We ran HSE06 on Bi3SbS6 (space group P21/m) and found that its theoretical min. direct gap is 2.06 eV and its theoretical E_gap with SO coupling is 1.55 eV.